Relaxed structures from a DFT study of adsorbed atomic P on the (110) surface of Mo (Im-3m); unreconstructed, with the step along [1-11], on the vicinal (5 4 -1) surface with terraces 11.5 Å wide, one P per 8.1 Å of step

They can include metastable forms, forms that only their symmetry keeps from distorting, and reference structures, such as a clean host or a free molecule. Many lattices were held, and may come from another functional.

A slab (69 Mo and 1 P atoms), relaxed in PBEsol with the first 33 atoms held:
70
Lattice="8.1268 0 0 0 11.7039 0 0 0 24.6" pbc="T T F"
Mo 0.903 7.524 5.491
Mo 3.612 7.524 5.491
Mo 6.321 7.524 5.491
Mo 1.806 10.032 5.973
Mo 4.515 10.032 5.973
Mo 7.224 10.032 5.973
Mo 0 0.836 6.456
Mo 2.709 0.836 6.456
Mo 5.418 0.836 6.456
Mo 0.903 3.344 6.939
Mo 3.612 3.344 6.939
Mo 6.321 3.344 6.939
Mo 1.806 5.852 7.421
Mo 4.515 5.852 7.421
Mo 7.224 5.852 7.421
Mo 0 8.36 7.904
Mo 2.709 8.36 7.904
Mo 5.418 8.36 7.904
Mo 0.903 10.868 8.387
Mo 3.612 10.868 8.387
Mo 6.321 10.868 8.387
Mo 1.806 1.672 8.869
Mo 4.515 1.672 8.869
Mo 7.224 1.672 8.869
Mo 0 4.18 9.352
Mo 2.709 4.18 9.352
Mo 5.418 4.18 9.352
Mo 0.903 6.688 9.835
Mo 3.612 6.688 9.835
Mo 6.321 6.688 9.835
Mo 1.806 9.196 10.317
Mo 4.515 9.196 10.317
Mo 7.224 9.196 10.317
Mo 2.704 0.003 10.801
Mo 5.411 0 10.802
Mo 8.121 0.001 10.802
Mo 0.883 2.524 11.268
Mo 3.589 2.522 11.267
Mo 6.302 2.521 11.267
Mo 1.771 5.047 11.786
Mo 4.489 5.034 11.752
Mo 7.192 5.049 11.791
Mo 5.377 7.548 12.274
Mo 2.665 7.553 12.262
Mo 8.095 7.564 12.276
Mo 6.292 10.028 12.748
Mo 0.877 10.06 12.72
Mo 3.586 10.028 12.755
Mo 1.798 0.833 13.224
Mo 4.506 0.841 13.221
Mo 7.211 0.839 13.218
Mo 2.674 3.346 13.685
Mo 8.097 3.342 13.702
Mo 5.388 3.359 13.693
Mo 3.659 5.853 14.122
Mo 0.884 5.891 14.236
Mo 6.341 5.881 14.207
Mo 4.525 8.357 14.639
Mo 7.212 8.376 14.582
Mo 1.818 8.378 14.655
Mo 2.703 10.884 15.063
Mo 5.393 10.898 15.055
Mo 8.121 10.902 15.051
Mo 0.898 1.642 15.533
Mo 3.62 1.72 15.525
Mo 6.31 1.689 15.532
Mo 7.205 4.103 15.93
Mo 1.794 4.157 15.928
Mo 4.531 4.165 15.942
P 2.479 6.543 16.172

A slab (69 Mo and 1 P atoms), relaxed in PBEsol with the first 33 atoms held:
70
Lattice="8.1268 0 0 0 11.7039 0 0 0 24.6" pbc="T T F"
Mo 0.903 7.524 5.491
Mo 3.612 7.524 5.491
Mo 6.321 7.524 5.491
Mo 1.806 10.032 5.973
Mo 4.515 10.032 5.973
Mo 7.224 10.032 5.973
Mo 0 0.836 6.456
Mo 2.709 0.836 6.456
Mo 5.418 0.836 6.456
Mo 0.903 3.344 6.939
Mo 3.612 3.344 6.939
Mo 6.321 3.344 6.939
Mo 1.806 5.852 7.421
Mo 4.515 5.852 7.421
Mo 7.224 5.852 7.421
Mo 0 8.36 7.904
Mo 2.709 8.36 7.904
Mo 5.418 8.36 7.904
Mo 0.903 10.868 8.387
Mo 3.612 10.868 8.387
Mo 6.321 10.868 8.387
Mo 1.806 1.672 8.869
Mo 4.515 1.672 8.869
Mo 7.224 1.672 8.869
Mo 0 4.18 9.352
Mo 2.709 4.18 9.352
Mo 5.418 4.18 9.352
Mo 0.903 6.688 9.835
Mo 3.612 6.688 9.835
Mo 6.321 6.688 9.835
Mo 1.806 9.196 10.317
Mo 4.515 9.196 10.317
Mo 7.224 9.196 10.317
Mo 2.706 0 10.803
Mo 8.125 0.002 10.796
Mo 5.407 11.701 10.792
Mo 0.885 2.527 11.256
Mo 3.588 2.522 11.262
Mo 6.301 2.515 11.264
Mo 1.771 5.046 11.782
Mo 4.486 5.043 11.786
Mo 7.185 5.051 11.785
Mo 2.691 7.528 12.236
Mo 8.098 7.55 12.286
Mo 5.397 7.551 12.284
Mo 0.89 10.04 12.73
Mo 3.59 10.024 12.747
Mo 6.309 10.043 12.746
Mo 1.788 0.836 13.226
Mo 4.49 0.822 13.224
Mo 7.193 0.868 13.184
Mo 2.677 3.351 13.687
Mo 5.377 3.357 13.691
Mo 8.089 3.358 13.69
Mo 0.91 5.86 14.196
Mo 3.621 5.879 14.206
Mo 6.336 5.883 14.225
Mo 1.864 8.31 14.585
Mo 4.554 8.383 14.581
Mo 7.274 8.384 14.659
Mo 2.653 10.859 15.143
Mo 5.37 10.89 15.059
Mo 8.058 10.955 15.083
Mo 0.926 1.696 15.518
Mo 3.604 1.663 15.518
Mo 6.327 1.673 15.499
Mo 1.812 4.124 15.907
Mo 4.52 4.116 15.914
Mo 7.212 4.11 15.92
P 0.916 9.349 16.502
